According to r²SCAN+U shifted to the HSE06 gap, Li3CeBr6 (C2) has an onset of direct absorption at 1 per μm of 6.11 eV, a theoretical onset above band gap of 1.31 eV, an onset of direct absorption at 10 per μm of 7.14 eV, a direct absorption at 589 nm of 0.00 per μm and an efficiency of an ideal solar cell 0.5 μm thick by direct absorption of 0.0 %.
At the r2SCAN level, Co2ZnGa2 (P4/mbm) shows an interband ε2 (0.5 eV) of 50, an interband ε2 (0.75 eV) of 30, an interband ε2 (1 eV) of 19, an interband ε2 (1.25 eV) of 12, an interband ε2 (1.5 eV) of 11 and an interband ε2 (2 eV) of 23.
At the r2SCAN level, RbErBeF6 (P21/m) shows a distance to the next valence band of 0.00 eV.
According to r²SCAN+rVV10, MgN2Cl2 (C2/m) has an energy above hull of 4 meV/atom, a cohesive energy of 4.16 eV/atom and a density of 1.94 g/cm³.
According to r²SCAN+rVV10, Cs3Er3US8 (R-3m) has an electron density of states mass of 6.4 m_e, an effective density of conduction states at 300 K of 4e+20 per cm³, a distance to the next conduction band of its spin of 0.03 eV, a hole mass of 15 m_e, a hole density of states mass of 7.5 m_e and an effective density of valence states at 300 K of 5.2e+20 per cm³.
According to r²SCAN+SOC, ordered Mg0.125Zn0.875Se (F-43m) has a r2SCAN gap with the coupling of 1.83 eV.
At the r²SCAN+rVV10 level, La3As2Te (P-3m1) shows a mean Bader basin volume (La) of 23.6 Å³, a mean Bader basin volume (As) of 35.7 Å³ and a mean Bader basin volume (Te) of 42.7 Å³.
According to r²SCAN+rVV10, VSe4I (C2/c) has an electrons per atom (filled shells, V 3d) of 3.9, a band centre from the Fermi level (filled shells, V 3d) of -2.24 eV, an electrons per atom (filled shells, Se 4p) of 4.2, a band centre from the Fermi level (filled shells, Se 4p) of -3.55 eV, an electrons per atom (filled shells, I 5p) of 5.1 and a band centre from the Fermi level (filled shells, I 5p) of -2.36 eV.
According to r2SCAN, ordered Ba0.5Sr0.5AuP (P-3m1) has a mean Bader charge (Ba) of 1.37 e, a mean Bader charge (Sr) of 1.48 e, a mean Bader charge (Au) of -0.59 e and a mean Bader charge (P) of -0.84 e.
At the r²SCAN+rVV10 level, C30H24Mo4N6Ni2O14 (P-1) shows an energy of formation of -0.48 eV per atom.
According to r²SCAN shifted to the HSE06 gap, CsRb2CaF5 (Immm) has a refractive index at 589 nm (along a) of 1.46, a refractive index at 589 nm (along b) of 1.45 and a refractive index at 589 nm (along c) of 1.46.
According to r2SCAN, Sr2AcPaN4 (P2/m) has an electron mass (at 5° from a) of 0.41 m_e, an electron mass (at 5° from the normal to the ab plane) of 0.58 m_e and an electron mass (along b) of 0.66 m_e.